Simulation summary

Calculations on the aqueous cleavage of the Sc-N bond of Sc(OH)F(H2O)-NHSc(OH)2(H2O) (a cluster model of ScN) by water (3 further explicit waters, in pure water, hydrolysis) with ωB97M-V/SMD//B3LYP-D4 (remark: this method missed its lab check; includes the metal's uptake of water; the metal may hold too few waters; forms with a further bridge, which can be much lower, were left out) yield a free energy of the pre-reaction complex with respect to the isolated reactants at 25 °C of -81.6 kJ/mol, a TS Gibbs energy relative to the separated reactants at 25 °C (Sc-N breaks, H transfers) of -20.1 kJ/mol and a Gibbs free energy of the product complex relative to the separated reactants at 25 °C of -138.1 kJ/mol.
Calculations on a surface O atom (bonded to H and Zr, and to Si of the adsorbate; 0.1 Å above the adsorbate-free surface's top heavy atom) beside intact adsorbed Si2H6 on hydroxylated (-111) face of monoclinic-phase ZrO2 bearing 4.5 bridging OH groups per square nanometer (θ = 0.75 nm⁻²) with HSE06 ΔSCF on r2SCAN+rVV10 geometries (remark: its lab check passed, but had no case like this; a bond of the surface opens) yield an O 1s binding energy (referenced to the vacuum level of the adsorbate-free surface, calibrated to one measured line) of 536.58 eV and an O 1s core-level shift with respect to the substrate line of 1.95 eV.
Calculations on O on P's site at the In core of the 30° Shockley partial in InP (F-43m) (Burgers vector 1/6⟨112⟩, line along ⟨110⟩, glide plane (111), core structure: glide set, with its core atoms paired along the line, one defect per 16.7 Å of line) with HSE06 on r2SCAN geometries (remark: the same calculation in r2SCAN missed its lab check in Si; includes the potential of a charged line, which depends on the cell) yield an E_b to the dislocation (q = +1, E_b > 0 attractive) of 0.81 eV.
With ωB97X-D3(BJ), we obtain for the transition state of the gas-phase silylation Ru(CH2CHCH2)2(cod) + SiH4 → Ru(CH2CHCH2)(SiH3)(cod) + CH3CHCH2 (singlet path; cod: 1,5-cyclooctadiene) a breaking ruthenium–carbon bond distance of 2.25 Å, a bond order (Mayer) of the Ru–C bond undergoing cleavage of 0.75, a breaking hydrogen–silicon bond distance of 1.78 Å, a bond order (Mayer) of the H–Si bond undergoing cleavage of 0.34, a r(Ru–Si) for the bond being formed of 2.45 Å and a Ru–Si Mayer bond order (forming bond) of 0.70.
Calculations on gaseous Al(NEt2)3 (name: tris(diethylamido)aluminium) with G0W0@ωB97X-D3(BJ)//ωB97X-D3(BJ) yield an E_B of occupied level 1 (numbered from the HOMO, degenerate levels grouped) of 7.9 eV.
With GGA-PBEsol, we obtain for the band of the Hf-Cl stretch of Cl bonded to Hf (one mode per cell) at the reacting site after the step O-H* + HfCl4 → O-HfCl3* + HCl on amorphous Al2O3 with 7.2 OH/nm² (1.1 nm² surface cell) (remark: one small patch, and a learned potential made the glass; other bonds also changed, which the equation doesn't show; the product may have lower forms) a d_avg of the bonds involved in the stretching mode of 2.355 Å.
With r²SCAN, we obtain for Au in an interstitial position in Al3GaP4 (P-43m) (ordered phase of the alloy) a nearest-neighbor Au-P distance (charge state 0) of 2.29 Å and a nearest-neighbor Au-P distance (charge state -1) of 2.29 Å.
Calculations on As incorporated on the Pb sublattice in clausthalite (PbSe) with r2SCAN+rVV10 with HSE06 band edges (remark: this method missed its lab check) yield a highest stable charge state of 1 e and a q_min (lowest stable charge state) of 0.00 e.